Computed values

Compound; Case; Method; Remark; Result
β-Si3N4(0001) with 6.0 Si-H and 6.0 NH per nm²; "band of the bend of SiH bonded to three N (the lower in wavenumber of 2 such; 15 modes per cell), 1.5 nm² cell"; rev-vdW-DF2; not checked against measurements; infrared intensity per cell for polarization perpendicular to the surface 62 km/mol
hydroxylated (101) face of α-cristobalite SiO2 with 4.9 OH nm⁻² present as single silanols; "band of the C-C stretch of CH3 bonded to C (mixed with the wag of CH2 bonded to C and Si; one mode per cell) at the reacting site after the step O-H* + Si(nPr)Cl3 → O-Si(nPr)Cl2* + HCl, supercell cross-section 1.6 nm²"; PBEsol; "not checked against measurements; the product may have lower forms; rough, from few k-points"; infrared intensity per cell, sum of the two in-plane polarizations 14 km/mol
p(2×2) buckled-dimer reconstruction of clean Si(100); band of the C-C stretch of CH3 bonded to C (one mode per cell) at the reacting site after the step Hf(NEtMe)4 → Hf(NEtMe)3* + NEtMe*, supercell cross-section 1.2 nm²; PBEsol; "not checked against measurements; the product may have lower forms; rough, from few k-points"; infrared intensity per cell, sum of the two in-plane polarizations 4.4 km/mol
4H-SiC(11-20) covered with hydrogen except at the reacting site; "band of the Si-H stretch of SiH3 bonded to C (the higher in wavenumber of 2 such; one mode per cell) at the reacting site after the step SiH4(g) → SiH3* + H* (at two bonded surface atoms (bare Si and bare C)), supercell cross-section 1.1 nm²"; PBEsol; "not checked against measurements; the product may have lower forms"; infrared intensity per cell for polarization perpendicular to the surface 6.2 km/mol
Ge(100)-(2×1), with one H on each dimer atom; band of the skeletal bend at Mo bonded to Cl, Ge and two O (one mode per cell) at the reacting site after the step Ge-H* + MoO2Cl2 → Ge-MoO2Cl* + HCl, 1.3 nm² cell; PBEsol; "not checked against measurements; the product may have lower forms; rough, from few k-points"; infrared intensity per cell, sum of the two in-plane polarizations 9.6 km/mol
H-terminated Si0.5Ge0.5(100)-(2×1) (one H per dimer atom); "band of the Si-H stretch of SiH bonded to three Ge (mixed with the Si-H stretch of SiH bonded to two Ge and Si; one mode per cell), supercell cross-section 1.2 nm²"; PBEsol; "not checked against measurements; one random arrangement of the alloy"; infrared intensity per cell for polarization perpendicular to the surface 0.3 km/mol
hydroxylated (-111) surface of monoclinic HfO2 with 2.3 terminal OH/nm² and 2.3 bridging OH/nm²; band of the antisymmetric deformation of CH3 bonded to C (2 modes per cell) at the reacting site after the step OH* + EtSH → SEt* + H2O, supercell cross-section 1.3 nm²; r²SCAN+rVV10; "not checked against measurements; the product may have lower forms"; infrared intensity per cell for polarization perpendicular to the surface 5.8 km/mol
hydroxyl-covered (0001) face of alpha-Al2O3 with 15.3 bridged OH groups/nm²; "band of the bend of OH bonded to two Al and Hf (the 2nd highest in wavenumber of 3 such; one mode per cell) at the reacting site after the step O-H* + Hf(MeCp)2Me(OMe) → O-Hf(MeCp)2(OMe)* + CH4, supercell cross-section 1.4 nm²"; r²SCAN+rVV10; "not checked against measurements; the product may have lower forms"; infrared intensity per cell for polarization perpendicular to the surface 34 km/mol
diamond (111) slab with every top-layer C capped by a single H; "band of the bend of CH bonded to three C (mixed with the motion of the slab's own bonds; 10 modes per cell) at the reacting site before the step C-H* + MoO2Cl2 → C-MoO2Cl* + HCl, supercell cross-section 0.9 nm²"; PBEsol; not checked against measurements; infrared intensity per cell for polarization perpendicular to the surface 0.0 km/mol
clean Si0.25Ge0.75(001)-2×1; "band of the rock of GeH3 bonded to Si (mixed with the motion of the slab's own bonds; 2 modes per cell) at the reacting site after the step GeH4(g) → GeH3* + H* (at the two atoms of one dimer (bare Si and bare Si)), 2.5 nm² cell"; PBEsol; "not checked against measurements; the product may have lower forms; rough, from few k-points"; infrared intensity per cell, sum of the two in-plane polarizations 46 km/mol